formula & space group & functional & result \\
\hline
cubic As₆Mg₄Rh₇ & Im3̄m & DFT (r2SCAN) & lowest bulk plasmon energy 18.96 eV \\
tetragonal Ni₅PSb & P4/mmm & DFT (r2SCAN) & lowest bulk plasmon energy 20.69 eV \\
Zr5Pt3 & P63/mcm & DFT (r2SCAN) & lowest bulk plasmon energy 13.36 eV; hyperbolic window width 0.00 eV \\
tetragonal AgPt₅Si & P4/mmm & DFT (r2SCAN) & lowest bulk plasmon energy 23.12 eV \\